Computed values

amorphous In-Ga-Zn-O (In:Ga:Zn = 4:2:3), O atom (of a hydroxyl; neighbours Zn at 1.89 Å (which has 4 O), Zn at 1.93 Å (4 O); H at 0.977 Å; 0.98 Å from the defect) at interstitial H (charge +1; as a hydroxyl; nearest metals Zn at 2.4 Å, Zn at 2.5 Å, Zn at 2.6 Å, In at 2.8 Å and In at 3.6 Å) by HSE06 ΔSCF on r²SCAN geometries (remark: a learned potential made the glass; includes a lasting rearrangement of the glass; without the cell's charged background, about 0.2 eV higher per unit of positive charge) → O 1s XPS binding energy shift vs. the mean over O atoms in the defect-free film 0.93 eV